Q: What does r2SCAN give for a Zn atom (bonded to 5 O at 1.96 to 2.22 Å) in low-density a-InGaZnO4 model with ρ = 5.24 g·cm⁻³ (no defects, quench #3) (remark: such values missed their lab check; a learned potential made the glass)?
A: The quadrupole coupling C_Q of ⁶⁷Zn is 23.7 MHz and the field-gradient asymmetry η is 0.56.